First-principles data

Q: What does HSE06 on r2SCAN geometries give for a Zn atom (bonded to 4 O; 3.55 Å from the defect) at an O vacancy holding one H (charge -1; as H on metal; the missing O was bonded to 2 In and 2 Zn; nearest metals Zn at 1.5 Å, In at 1.7 Å, Zn at 2.1 Å, In at 2.5 Å and In at 3.5 Å) in amorphous InGaZnO_x (In/Ga/Zn molar ratio 2/1/3) (remark: such values missed their lab check; a learned potential made the glass; it may ionize in a larger cell; metals trap two of the electrons, and in HSE06 such forms are almost never as stable as charge +1)?
A: The ⁶⁷Zn quadrupole coupling constant (C_Q) is 27.2 MHz.

Q: What does LAK on r2SCAN geometries give for a Zn atom (bonded to 4 O at 1.96 to 2.07 Å) in non-crystalline In-Zn oxide of metal composition In:Zn = 1:5 (pristine, quenched model 5) (remark: such values missed their lab check; a learned potential made the glass)?
A: The ⁶⁷Zn quadrupole coupling constant (C_Q) is 16.8 MHz.

Q: What does HSE06 on r2SCAN geometries give for a Zn atom (bonded to 4 O; 3.40 Å from the defect) at interstitial H (charge -1; as H on metal; nearest metals Zn at 1.6 Å, Zn at 1.8 Å, Zn at 3.0 Å, Zn at 3.0 Å and Zn at 3.2 Å) in amorphous Ga-Zn oxide (Ga:Zn = 1:5) (remark: such values missed their lab check; a learned potential made the glass; usually not the lowest form at this charge; the sign means little, as η is near 1)?
A: The ⁶⁷Zn quadrupole coupling constant (C_Q) is -25.7 MHz.

Task: estimate the HSE06 on r2SCAN geometries result for a Zn atom (bonded to 4 O; 3.08 Å from the defect) at an O vacancy holding one H (charge -1; as H on metal; the missing O was bonded to 1 In and 3 Zn; nearest metals Zn at 1.3 Å, In at 2.0 Å, Zn at 2.1 Å, Zn at 2.3 Å and Zn at 3.1 Å) in amorphous In-Zn oxide (In:Zn = 1:3) (remark: such values missed their lab check; a learned potential made the glass; it may ionize in a larger cell; metals trap two of the electrons, and in HSE06 such forms are almost never as stable as charge +1).
Answer: ⁶⁷Zn quadrupole coupling constant (C_Q) 15.2 MHz

Task: estimate the LAK on r2SCAN geometries result for a Zn atom (bonded to 4 O; 2.27 Å from the defect) at interstitial H (charge +1; as a hydroxyl; nearest metals Zn at 2.3 Å, In at 2.7 Å, Zn at 2.8 Å, In at 2.9 Å and Zn at 3.0 Å) in non-crystalline In-Zn oxide of metal composition In:Zn = 1:2 (remark: such values missed their lab check; a learned potential made the glass; includes a lasting rearrangement of the glass).
Answer: ⁶⁷Zn quadrupole coupling constant (C_Q) -24.0 MHz

Task: estimate the r2SCAN result for a Zn atom (bonded to 4 O; 3.83 Å from the defect) at interstitial H (charge -1; as H on metal; nearest metals Zn at 1.7 Å, Ga at 1.7 Å, Ga at 2.8 Å, Ga at 3.0 Å and Ga at 3.4 Å) in non-crystalline Ga-Zn oxide of metal composition Ga:Zn = 2:1 (remark: such values missed their lab check; a learned potential made the glass; usually not the lowest form at this charge).
Answer: ⁶⁷Zn quadrupole coupling constant (C_Q) 15.3 MHz and asymmetry ηQ of the quadrupole coupling tensor 0.87

Task: estimate the r2SCAN result for a Zn atom (bonded to 4 O; 3.46 Å from the defect) at interstitial H (charge +1; as a hydroxyl; nearest metals Zn at 2.3 Å, Zn at 2.4 Å, Ga at 2.5 Å, Zn at 2.5 Å and Zn at 2.5 Å) in non-crystalline Ga-Zn oxide of metal composition Ga:Zn = 1:2 (remark: such values missed their lab check; a learned potential made the glass).
Answer: ⁶⁷Zn quadrupole coupling constant (C_Q) 5.6 MHz and asymmetry ηQ of the quadrupole coupling tensor 0.80

Task: estimate the LAK on r2SCAN geometries result for a Zn atom (bonded to 4 O; 3.81 Å from the defect) at an O vacancy (charge +2; the missing O was bonded to 2 Ga and 1 Zn; nearest metals Zn at 1.5 Å, Ga at 2.1 Å, Ga at 2.9 Å, Zn at 3.1 Å and Ga at 3.3 Å) in non-crystalline Ga-Zn oxide of metal composition Ga:Zn = 1:1 (remark: such values missed their lab check; a learned potential made the glass; includes a lasting rearrangement of the glass).
Answer: ⁶⁷Zn quadrupole coupling constant (C_Q) 31.2 MHz